Calculated properties

wurtzite AlN co-doped with Mg (6.25% of cation sites) and Mo (2.08% of cation sites), no applied stress, one quasirandom Al$_{44}$Mg$_{3}$MoN$_{48}$ supercell, single-domain homogeneous reversal by way of the h-BN-type structure / HSE06 on r2SCAN+rVV10 geometries / calculated band gap (at the transition state) 1.43 eV
OH-terminated m-HfO$_{2}$($\bar{1}$11) (terminal OH: 2.3 nm⁻², bridging OH: 2.3 nm⁻²), C atom (in CH3Cl2Si; bonded to 3 H and Si) of reacted SiMeCl3 (split into CH3Cl2Si (on Hf and O) and Cl (on Hf)), adsorption density 0.76 nm⁻² / r2SCAN on r2SCAN+rVV10 geometries (remark: other products may be lower) / Bader charge of C (ground state) -0.72 e / Bader charge of C (with the core hole, counting its charge) -1.44 e / adsorbate's gain of Bader electrons with the core hole (which overstates the charge transfer) 0.15